Calculated properties

* homogeneous gas reaction in which CoCl2 oxidatively adds CH4 to afford CoH(CH3)Cl2: ωB97M-V on a saddle from the learned potential OrbMol-v2 (remark: not checked against measurements; DFT didn't confirm this saddle) transition-state electronic energy relative to the separated reactants (quartet path) 323.2 kJ/mol